DFT results

r2SCAN predicts that Pd8Al11 [No. 156] has a net magnetization of 0.00 μB/atom.